formula & space group & system & theory & remark & result & experiment \\
\hline
Mg$_{3}$Pd$_{2}$In(110) & P4/mmm & 6.6 Å slab & r2SCAN+SOC & - & surface energy 1.0 J/m2 & - \\
MgLuScB$_{6}$ & P-6m2 & - & PET-MAD-S 1.6 (machine-learned potential) & - & transverse speed of sound in a polycrystal 4.982 km/s; elastic Debye temperature 749.1 K & - \\
Zr$_{4}$GaSi & I422 & - & HISS & - & calculated band gap 0.0 eV & - \\
NaAlF$_{4}$(110) & Cmcm & 10.6 Å slab & vdW-DF-cx & doubtful: it includes the strain energy of another functional's geometry & surface energy 0.8 J/m2 & - \\
LaYZnAl & F-43m & neutral vacancy on the La sublattice ($\mathrm{V_{La}}$), 32-site supercell & sX-LDA & - & density of states within about 0.4 eV of the Fermi level 0.713 states/eV per atom & - \\
Pd$_{6}$MgIn & Cmmm & - & DFT-PBEsol & - & longitudinal speed of sound in a polycrystal 4.652 km/s; transverse speed of sound in a polycrystal 2.165 km/s; elastic Debye temperature 292.2 K & - \\
Ni$_{5}$Ge(100) & Cmmm & 10.6 Å slab & hybrid DFT (HSE06) & doubtful: the run may have ended in a false, metastable or unconverged electronic or spin state & net magnetic moment 0.5 μB/atom & - \\
K$_{2}$TiFeO$_{6}$ & P4mm & Pb-on-Ti substitution ($\mathrm{Pb_{Ti}}$), substituted fraction x = 1/4 & hybrid DFT (HSE06) & - & density of states within about 0.4 eV of the Fermi level 0.072 states/eV per atom; spin polarisation near the Fermi level 14.76 %; net spin moment of the cell 9.13 μB; largest spin moment on one atom 2.432 μB & - \\
LiBeN(001) & P2$_{1}$/c & 4.7 Å slab & hybrid DFT (HSE06) & - & mean distance to the nearest neighbour 1.638 Å; distance between the film's outermost nuclei 4.251 Å; shortest distance between two atoms 1.476 Å & - \\
CoPtF$_{6}$ & P-31c & - & AM05 & - & formation energy -1.5 eV/atom & - \\
Au$_{12}$InSb$_{3}$ & Fmm2 & - & DFT (r2SCAN) & - & density of states within about 0.4 eV of the Fermi level 0.288 states/eV per atom & - \\
BeO & P4$_{2}$/mnm & Rh-on-Be substitution ($\mathrm{Rh_{Be}}$), substituted fraction x = 1/16 & DD-RSH-CAM & - & calculated widest gap near the Fermi level 6.679 eV; calculated gap between filled and empty levels 6.679 eV; net spin moment of the cell 3 μB; largest spin moment on one atom 2.374 μB & undoped BeO (P63mc): band gap 10.6 eV \\
HAlSO$_{5}$ & C2/c & Pb-on-Al substitution ($\mathrm{Pb_{Al}}$), substituted fraction x = 1/4 & hybrid DFT (HSE06) & - & calculated widest gap near the Fermi level 4.416 eV; calculated gap between filled and empty levels 1.343 eV; net spin moment of the cell 1 μB; largest spin moment on one atom 0.237 μB & - \\
MgPb$_{2}$S$_{2}$Se(11-20) & P3m1 & 10.1 Å slab & DFT (LDA) & - & ionization energy 4.9 eV & - \\
Pd$_{3}$Au$_{4}$(010) & Immm & 9.8 Å slab & DFT (r2SCAN) & - & surface energy 1.5 J/m2 & - \\
Pt$_{2}$Se$_{3}$Te & P2/m & Bi-on-Te substitution ($\mathrm{Bi_{Te}}$), substituted fraction x = 1/4 & rVV10 & - & substitution energy 0.2 eV & - \\
BaCa$_{3}$Rh$_{8}$In$_{4}$ & R-3m & - & SevenNet-l3i5 (machine-learned potential) & - & shear modulus (Hill average) 17.95 GPa; Young's modulus (Hill average) 48.23 GPa; elastic constant C11 121.7 GPa; elastic constant C12 88.22 GPa; elastic constant C13 11.62 GPa; elastic constant C33 61.21 GPa & - \\
TaNb$_{2}$Ge$_{2}$ & P4/mbm & - & DFT (r2SCAN) & - & volume 17 Å³/atom & - \\
BaSr$_{3}$O$_{8}$ & Pmm2 & - & hybrid DFT (HSE06) & - & median energy of the optical transitions 11.28 eV & - \\
Cu4Al4Te3SeS4 & P1 & - & hybrid DFT (HSE06) & - & calculated band gap 2.2 eV & - \\
kesterite Cu$_{2}$ZnSnS$_{4}$ & - & Rh-on-Sn substitution ($\mathrm{Rh_{Sn}}$), substituted fraction x = 1/4 & DFT (LDA) & doubtful: the moment doesn't fit the electron count, so bands are partly filled on this k-mesh & net spin moment of the cell 0.894 μB; largest spin moment on one atom 0.395 μB & - \\
Sr$_{2}$OTe & P4/nmm & - & HISS & - & calculated widest gap near the Fermi level 3.192 eV; calculated gap between filled and empty levels 3.192 eV & - \\
TaRu$_{3}$ & P6$_{3}$/mmc & neutral Ta-on-Ru antisite ($\mathrm{Ta_{Ru}}$), 24-site supercell & optB88-vdW & - & density of states within about 0.4 eV of the Fermi level 0.993 states/eV per atom & - \\
LuPtAs & P63/mmc & Ni substituting for Pt, 1 in 12 & hybrid DFT (HSE06) & - & substitution energy 0.6 eV & - \\